r²SCAN gives Ca2Zn4GaGe3 (P-4m2, #115) an EFG tensor eigenvalue V_zz for Ca of 1.08 ×10²¹ V/m², a η of the EFG at Ca of 0.42, an absolute value of the nuclear quadrupole coupling constant of calcium of 1.06 MHz, a highest Ca NQR frequency of 0.223 MHz, an EFG tensor eigenvalue V_zz for Ga of -9.10 ×10²¹ V/m² and a η of the EFG at Ga of 0.00.
r²SCAN predicts that PbLuCuSe2S (Cmcm, #63) has an EFG tensor eigenvalue V_zz for S of -5.31 ×10²¹ V/m², a η of the EFG at S of 0.66, an absolute value of the nuclear quadrupole coupling constant of sulfur of 8.91 MHz and a highest S NQR frequency of 4.77 MHz.
r²SCAN+rVV10 predicts that ordered K0.5Li0.5AgI2 (I222, #23) has an EFG tensor eigenvalue V_zz for K of -0.136 ×10²¹ V/m², a η of the EFG at K of 0.87, an absolute value of the nuclear quadrupole coupling constant of potassium of 0.198 MHz, a highest K NQR frequency of 0.111 MHz, an EFG tensor eigenvalue V_zz for Li of 0.033 ×10²¹ V/m² and a η of the EFG at Li of 0.20.
r²SCAN gives Ti5MnIr6 (Immm) an EFG tensor eigenvalue V_zz for Mn of -0.56 ×10²¹ V/m², a η of the EFG at Mn of 0.28, an absolute value of the nuclear quadrupole coupling constant of manganese of 4.48 MHz and a highest Mn NQR frequency of 1.32 MHz.
r²SCAN+U predicts that TlNiTc2O8 (C2/m, #12) has an EFG tensor eigenvalue V_zz for Tc of 7.74 ×10²¹ V/m², a η of the EFG at Tc of 0.57, an absolute value of the nuclear quadrupole coupling constant of technetium of 24.1 MHz and a highest Tc NQR frequency of 3.91 MHz.
r²SCAN gives Y4CuSe3 (Cmmm) an EFG tensor eigenvalue V_zz for Cu of 4.15 ×10²¹ V/m², a η of the EFG at Cu of 0.68, an absolute value of the nuclear quadrupole coupling constant of copper of 22.1 MHz and a highest Cu NQR frequency of 11.9 MHz.
r²SCAN predicts that AgIn4F12 (I4/mmm, #139) has an EFG tensor eigenvalue V_zz for Ag of -1.58 ×10²¹ V/m², a η of the EFG at Ag of 0.00, an EFG tensor eigenvalue V_zz for In of -2.59 ×10²¹ V/m², a η of the EFG at In of 0.92, an absolute value of the nuclear quadrupole coupling constant of indium of 48.3 MHz and a highest In NQR frequency of 7.48 MHz.
r²SCAN predicts that Ag2In8Sn (P-1) has an EFG tensor eigenvalue V_zz for Ag of 2.66 ×10²¹ V/m², a η of the EFG at Ag of 0.76, an EFG tensor eigenvalue V_zz for Sn of -8.48 ×10²¹ V/m² and a η of the EFG at Sn of 0.33.
r²SCAN predicts that Sr8Mg2Ag (C2/m, #12) has an EFG tensor eigenvalue V_zz for Mg of -0.48 ×10²¹ V/m², a η of the EFG at Mg of 0.33, an absolute value of the nuclear quadrupole coupling constant of magnesium of 2.30 MHz, a highest Mg NQR frequency of 0.676 MHz, an EFG tensor eigenvalue V_zz for Ag of 3.87 ×10²¹ V/m² and a η of the EFG at Ag of 0.65.
r²SCAN predicts that Ra3CaF8 (I4/mmm, #139) has an EFG tensor eigenvalue V_zz for Ca of 0.04 ×10²¹ V/m², a η of the EFG at Ca of 0.00, an absolute value of the nuclear quadrupole coupling constant of calcium of 0.040 MHz, a highest Ca NQR frequency of 0.009 MHz, an EFG tensor eigenvalue V_zz for F of 1.53 ×10²¹ V/m² and a η of the EFG at F of 0.25.
r²SCAN+rVV10 predicts that Ag2MgGaTe4 (I-4) has an EFG tensor eigenvalue V_zz for Mg of -0.21 ×10²¹ V/m², a η of the EFG at Mg of 0.00, an absolute value of the nuclear quadrupole coupling constant of magnesium of 0.995 MHz, a highest Mg NQR frequency of 0.298 MHz, an EFG tensor eigenvalue V_zz for Ga of -0.02 ×10²¹ V/m² and an EFG tensor eigenvalue V_zz for Te of 24.0 ×10²¹ V/m².
r²SCAN+rVV10 predicts that La3AgGeSe7 (P6_3, #173) has an EFG tensor eigenvalue V_zz for Ag of 15.2 ×10²¹ V/m², a η of the EFG at Ag of 0.00, an EFG tensor eigenvalue V_zz for La of -6.10 ×10²¹ V/m², a η of the EFG at La of 0.86, an absolute value of the nuclear quadrupole coupling constant of lanthanum of 30.4 MHz and a highest La NQR frequency of 5.99 MHz.
r²SCAN gives La3YRu2 (C2/m, #12) an EFG tensor eigenvalue V_zz for Y of -0.75 ×10²¹ V/m² and a η of the EFG at Y of 0.15.
r²SCAN gives Fr4TcO5 (I4) an EFG tensor eigenvalue V_zz for Fr of -32.9 ×10²¹ V/m², a η of the EFG at Fr of 0.68, an EFG tensor eigenvalue V_zz for Tc of 32.4 ×10²¹ V/m², a η of the EFG at Tc of 0.00, an absolute value of the nuclear quadrupole coupling constant of technetium of 101 MHz and a highest Tc NQR frequency of 16.8 MHz.
r²SCAN gives TaAlB4 (P6/mmm, #191) an EFG tensor eigenvalue V_zz for Ta of 11.4 ×10²¹ V/m², a η of the EFG at Ta of 0.00, an absolute value of the nuclear quadrupole coupling constant of tantalum of 874 MHz, a highest Ta NQR frequency of 187 MHz, an EFG tensor eigenvalue V_zz for Al of 0.92 ×10²¹ V/m² and a η of the EFG at Al of 0.00.
r²SCAN predicts that YCuGa2 (Cmcm) has an EFG tensor eigenvalue V_zz for Ga of 3.99 ×10²¹ V/m², a η of the EFG at Ga of 0.00, an absolute value of the nuclear quadrupole coupling constant of gallium of 16.5 MHz and a highest Ga NQR frequency of 8.26 MHz.